Calculated properties

1. TaSi₂ (tantalum disilicide) (P3₁12), Sb_{Ta} center, 1 out of 9: PET-OMAD-S (machine-learned potential) substitution energy 5.35 eV
2. RuCoCu2Al6 (P3m1), neutral H interstitial, 30-atom cell, from the pure elements: OFR2 (remark: doubtful: it includes the strain energy of another functional's geometry) energy of formation 0.03 eV